formula, symmetry, system, functional, formation energy [eV]
tetragonal Al3ScZr12, No. 123, "neutral vacancy on the Al sublattice (site 2 of 2), 32-atom supercell, elemental reference states", PBEsol, 3.50